DFT results

Al transport along the coincidence interface of Mo(110) with TiN(111), Ti-terminated, coincidence-site match of 14:13 surface cells, θ = 0.8°, TiN strain 0.2%, -2.7%; PBEsol (remark: the same calculation in r2SCAN missed its lab check; an idealized interface); energy of substitutional Al above the most favourable Al configuration there: 0.00 eV; energy difference between the substitutional Al–vacancy pair on Mo sites and the most stable state of Al there: 2.61 eV; excess energy of interstitial or interstitialcy Al over the most favorable Al state there: 4.19 eV